First-principles data

* BeFe2Si (space group I4/mmm): r²SCAN formation energy from the elements -0.17 eV/atom